compound, space group, case, theory, remark, E_f [eV per atom], expt.
MoW2Se9, Cmmm, -, LAK, doubtful: it includes the strain energy of another functional's geometry, 0.26, -
cubic rhenium trioxide, -, initial space group R-3c, LDA, -, -1.95, "formation enthalpy -611.3 kJ/mol, or -1.584 eV/atom (298 K)"